First-principles data

| compound | space group | functional | ΔEf [eV/atom] |
|---|---|---|---|
| C12H15ClN2O5 | P-1, #2 | r²SCAN+rVV10 | -0.42 |
| GdYRh2Ga | Imm2, #44 | r²SCAN | -0.89 |
| Mg9In2Al | P4/mmm, #123 | r²SCAN | -0.07 |
| Ba3Pt2ZrO9 | P63/mmc, #194 | r²SCAN | -2.38 |
| Y2Ni3RuP4 | P-4m2 | r²SCAN | -1.04 |
| ScZrIn2 | Pmmm, #47 | r²SCAN | -0.48 |
| Sr4AuIn3 | P4/mmm, #123 | r²SCAN | -0.58 |
| Ce2Ir5B2 | R-3m, #166 | r²SCAN | -0.81 |
| Sc2RuGaC | P4/mmm, #123 | r²SCAN | -0.60 |
| Pd12Sn3Sb | P4/mmm, #123 | r²SCAN | -0.47 |
| Ag4InGa | C2/m, #12 | r²SCAN | 0.03 |
| Co3Al | Fm-3m, #225 | r²SCAN | -0.23 |
| YZrNi2 | Amm2 | r²SCAN | -0.36 |
| Rb2NaVBr6 | Fm-3m, #225 | r²SCAN+U+rVV10 | -1.59 |
| Sr2Ag4GaAl3 | P-4m2, #115 | r²SCAN | -0.26 |
| Np3As4 | I-43d | r²SCAN | -1.17 |